{"compound": "R3m-phase InGaZnO4 doped on the Ga site at V/(V + Ga) = 11.1 at.% (1.4×10²¹ V atoms/cm³)", "system": "crystalline, Ga and Zn in distinct layers, ordered neutral dopants, lattice constants fixed at pristine r2SCAN values, dopant site symmetry m, SOC neglected", "method": "DFT-r2SCAN", "remark": "not checked against measurements; another form is close in energy, and other methods may prefer it", "band centre of the lowest spin-minority V d band within the conduction band, measured from the valence band maximum [eV]": 4.26, "Ed,min − EV for the lowest minority-spin V d level in the conduction band [eV]": 4.03, "top of the lowest minority-spin V d level in the conduction band above the valence band edge [eV]": 4.35, "electron filling of the lowest spin-minority V d-derived level in the conduction band [%]": 0.0, "share on V of the lowest minority-spin V d level in the conduction band [%]": 69}